## shorted PbTiO₃ FeCAP (P4mm phase, (001) orientation) with SrO-terminated SrRuO₃(001) on both sides, 25 cation planes thick, ending in TiO2, cubic perovskite SrRuO3 strained to fit the film, abrupt single-domain model, planes counted from the interface that the polarization points away from
r2SCAN+rVV10 results
remark: not checked against measurements
out-of-plane polar cation-anion offset in cation plane 19: 0.23 Å
out-of-plane polar cation-anion offset in cation plane 20: 0.28 Å
out-of-plane polar cation-anion offset in cation plane 21: 0.22 Å
out-of-plane polar cation-anion offset in cation plane 22: 0.28 Å
out-of-plane polar cation-anion offset in cation plane 23: 0.22 Å
out-of-plane polar cation-anion offset in cation plane 24: 0.27 Å